Zn2Ge2P3Sb (C2)
functional: PET-OMAD-S (machine-learned potential)
heat of formation: -0.12 eV per atom

ordered InP0.5As0.5 (R-3m)
functional: r2SCAN
heat of formation: -0.23 eV per atom

La3LuSe4F4 (Imm2)
functional: HSE06
heat of formation: -3.12 eV per atom

La2Ni8SiGe (Immm)
functional: optB88-vdW
remark: doubtful: it includes the strain energy of another functional's geometry
heat of formation: -0.46 eV per atom